DFT results

Formula  Symmetry  System  Functional  Result
monoclinic InYGe2O7  #5  +2% (001) biaxial strain  HSE06  calculated direct band gap 4.575 eV
MgHg5Se4Te2  P3m1  on the lattice of MgCd5Se4Te2  PBEsol+U  calculated E_g 0.0 eV
cubic PtBe5  #216  -2.4% (001) biaxial strain  MS2  cell volume per atom 8 Å³/atom
trigonal Mo6Ta2W  #162  -  PBEsol  cell volume per atom 16 Å³/atom